Calculated properties

Fe2Rh3Ge in P-3m1 by SevenNet-l3i5 (machine-learned potential) -> minimum optical phonon frequency ω_min at the Γ point (imaginary modes negative) 40.94 cm-1
Ti4ZnCd in Pmmn by GGA-PBEsol -> minimum optical phonon frequency ω_min at the Γ point (imaginary modes negative) 76.59 cm-1
CuAgNi2Al2 in Amm2 by EAM (force field) (remark: doubtful: it relaxed to a cell whose proportions differ from the given one's by over 8%) -> minimum optical phonon frequency ω_min at the Γ point (imaginary modes negative) -80.01 cm-1
Ga4AlInN6 in Cmmm, +1.6% axial strain in the [001] direction by PET-OMat-S (machine-learned potential) -> minimum optical phonon frequency ω_min at the Γ point (imaginary modes negative) -148.2 cm-1